Computed values

According to r2SCAN meta-GGA, orthorhombic Er<sub>2</sub>NiSn<sub>6</sub> [Cmmm] has a unscreened plasma energy of free electrons of 4.60 eV, a least unscreened plasma energy over polarisations of 2.72 eV, a lowest plasmon of 14.28 eV, a plasmonic quality −ε1/ε2 at 633 nm of 0.19, a sunlight absorbed by an opaque piece of 38 % and a daylight through a 10 nm film of 20 %.
At the r2SCAN meta-GGA level, tetragonal Ca<sub>2</sub>SnSbN [P4/mmm] shows a unscreened plasma energy of free electrons of 3.83 eV, a least unscreened plasma energy over polarisations of 3.69 eV, a lowest plasmon of 13.69 eV, a plasmonic quality −ε1/ε2 at 633 nm of 0.00, a sunlight absorbed by an opaque piece of 45 % and a daylight through a 10 nm film of 31 %.
At the r2SCAN meta-GGA level, orthorhombic Ho<sub>3</sub>Ru<sub>2</sub>Ge<sub>3</sub> [Cmcm] shows a unscreened plasma energy of free electrons of 2.22 eV, a least unscreened plasma energy over polarisations of 1.83 eV, a lowest plasmon of 16.96 eV, a sunlight absorbed by an opaque piece of 51 %, a daylight through a 10 nm film of 32 % and a width of hyperbolic range of 0.00 eV.
According to r2SCAN meta-GGA, tetragonal NbFe<sub>4</sub>P<sub>2</sub> [P4<sub>2</sub>/mnm] has a unscreened plasma energy of free electrons of 2.84 eV, a least unscreened plasma energy over polarisations of 2.66 eV, a lowest plasmon of 21.42 eV, a sunlight absorbed by an opaque piece of 42 %, a daylight through a 10 nm film of 19 % and a width of hyperbolic range of 0.00 eV.
At the r2SCAN meta-GGA level, hexagonal TaCrB<sub>4</sub> [P6/mmm] shows a unscreened plasma energy of free electrons of 3.70 eV, a least unscreened plasma energy over polarisations of 3.28 eV, a lowest plasmon of 23.96 eV, a plasmonic quality −ε1/ε2 at 633 nm of 0.22, a sunlight absorbed by an opaque piece of 40 % and a daylight through a 10 nm film of 23 %.
According to r2SCAN meta-GGA, Zr5GaSn3 [P63/mcm] has a unscreened plasma energy of free electrons of 2.76 eV, a least unscreened plasma energy over polarisations of 2.02 eV, a lowest plasmon of 16.85 eV, a sunlight absorbed by an opaque piece of 49 %, a daylight through a 10 nm film of 25 % and a width of hyperbolic range of 0.00 eV.
At the r2SCAN meta-GGA level, monoclinic YAu<sub>6</sub>In [C2/m] shows a unscreened plasma energy of free electrons of 5.17 eV, a least unscreened plasma energy over polarisations of 4.47 eV, a lowest plasmon of 11.05 eV, a plasmonic quality −ε1/ε2 at 633 nm of 0.89, a sunlight absorbed by an opaque piece of 30 % and a daylight through a 10 nm film of 27 %.
According to r2SCAN meta-GGA, cubic Ti<sub>3</sub>IrN [Pm-3m] has a unscreened plasma energy of free electrons of 4.38 eV, a lowest plasmon of 12.42 eV, a sunlight absorbed by an opaque piece of 45 %, a daylight through a 10 nm film of 24 % and a mean interband ε2 from 800 to 2500 nm of 28.
According to r2SCAN meta-GGA, tetragonal Au<sub>3</sub>InSb<sub>2</sub> [I4/mmm] has a unscreened plasma energy of free electrons of 7.42 eV, a least unscreened plasma energy over polarisations of 3.64 eV, a lowest plasmon of 10.08 eV, a plasmonic quality −ε1/ε2 at 633 nm of 1.1, a sunlight absorbed by an opaque piece of 19 % and a daylight through a 10 nm film of 14 %.
At the r2SCAN meta-GGA level, orthorhombic Cu<sub>2</sub>Au<sub>5</sub>Al [Pbam] shows a unscreened plasma energy of free electrons of 7.01 eV, a least unscreened plasma energy over polarisations of 6.86 eV, a plasmonic quality −ε1/ε2 at 633 nm of 1.7, a sunlight absorbed by an opaque piece of 22 %, a daylight through a 10 nm film of 40 % and a width of hyperbolic range of 0.00 eV.
According to r²SCAN+rVV10, monoclinic Sb<sub>2</sub>Se [C2/m] has a unscreened plasma energy of free electrons of 6.74 eV, a least unscreened plasma energy over polarisations of 6.12 eV, a lowest plasmon of 16.67 eV, a plasmonic quality −ε1/ε2 at 633 nm of 0.43, a sunlight absorbed by an opaque piece of 26 % and a daylight through a 10 nm film of 14 %.
At the r2SCAN meta-GGA level, monoclinic Ba<sub>2</sub>Ga<sub>2</sub>Al [C2/m] shows a unscreened plasma energy of free electrons of 1.79 eV, a least unscreened plasma energy over polarisations of 1.59 eV, a lowest plasmon of 10.48 eV, a sunlight absorbed by an opaque piece of 47 %, a daylight through a 10 nm film of 21 % and a width of hyperbolic range of 0.00 eV.